Computed values

When C2 Si1 W1 (space group Pmn21) (+0.75% (010) biaxial strain) is calculated with r2SCAN, the density of states within about 0.2 eV of the Fermi level is 0.432 states/eV per atom.